Calculations on copper replacing lanthanum in A-type lanthanum oxide (charge -1, spin 1/2, about Cs symmetry, nucleus: La with 7 O at 2.35 to 2.77 Å, 3.31 Å from the atom with the most spin, mean of 2 alike) with DD-PBE0 on HSE06 geometries (remark: hardly checked against measurements for such a metal; the isotropic part lacks core polarization) yield a ¹³⁹La isotropic hyperfine coupling constant of -4.89 MHz and an anisotropic ¹³⁹La hyperfine coupling constant b (A∥ = a + 2b) of 0.81 MHz.

With PBEsol on HSE06 geometries, we obtain for La on Hf's site next to interstitial H in HfZrO4 (space group Pc) (polar orthorhombic phase, Hf and Zr in alternate (001) planes, charge +1, spin 1/2, about C1 symmetry, nucleus: La with 8 O at 2.30 to 2.94 Å and 1 H at 2.92 Å, part of the defect, 2.31 Å from the atom with the most spin) (remark: a lower, rearranged state exists; the isotropic part lacks core polarization) a ¹³⁹La isotropic hyperfine coupling constant of 83.6 MHz and an anisotropic ¹³⁹La hyperfine coupling constant b (A∥ = a + 2b) of 53.6 MHz.